monoclinic ordered Ge1.5Si1.5N4 in #5 | r²SCAN | calculated largest energy gap near the Fermi level 3.513 eV | calculated energy gap between occupied and unoccupied states 3.513 eV
monoclinic ordered In0.5Ga0.1Al0.4Sb in #6 | GGA-PBEsol | mean interatomic distance between gallium and its 4 nearest neighbouring atoms 2.670 Å | mean interatomic distance between indium and its 4 nearest neighbouring atoms 2.793 Å
monoclinic TiSiN2O in #9, neutral O vacancy, 30-atom simulation cell, with respect to the elemental phases | SCAN (remark: doubtful: it includes the strain energy of another functional's geometry) | formation energy E_f 5.99 eV
orthorhombic ordered Ge0.5Si0.5O2 in #65, neutral F interstitial defect, cell size N_atoms = 24 | GGA-PBEsol | cell spin magnetic moment 1 Bohr magnetons | largest on-site spin moment 0.527 Bohr magnetons
monoclinic Ga5AlSb6 in #3 | GGA-PBE | calculated largest energy gap near the Fermi level 0.301 eV
monoclinic In2Al2P3Bi in #6, Bi-site Ge, 1 out of 4 | HSE03 (remark: doubtful) | calculated largest energy gap near the Fermi level 0.378 eV | cell spin magnetic moment 0.000 Bohr magnetons | largest on-site spin moment 0.000 Bohr magnetons
calcite (CaCO3) | GGA-PBE (remark: doubtful: it includes the strain energy of another functional's geometry) | ΔEf -2.30 eV/atom; vs experiment: formation enthalpy = -1206.9 kJ/mol, or -2.5017 eV/atom (limestone (calcite), 298.15 K)
Mn2FeSSe2 in P3m1 | TPSS | density of states within about 0.4 eV of the Fermi energy 0.619 states/eV per atom | spin polarization ratio near the Fermi energy 2.45 % | largest on-site spin moment 3.955 Bohr magnetons
WMo2ReSe8 in Pmm2, neutral Se vacancy (next to 1 Mo and 2 W), 24-atom cell | PBE+D3(BJ) | average outward relaxation of the first-neighbor shell around the defect -0.064 Å | max. displacement of host atoms 0.092 Å
monoclinic ordered In0.25Ga0.5Al0.25P in #8, (010) slab, t_film = 7.8 Å | GGA-PBEsol | VBM depth below vacuum 5.54 eV
orthorhombic CoNiCu in #44, (010) slab, t_film = 7.2 Å | GGA-PBE | density of states within about 0.2 eV of the Fermi energy 1.239 states/eV per atom | spin polarization ratio near the Fermi energy -73.63 % | largest on-site spin moment 1.925 Bohr magnetons
tetragonal MoCo in #123, (101) slab, t_film = 8.5 Å | AM05 | E_vac − EF 4.67 eV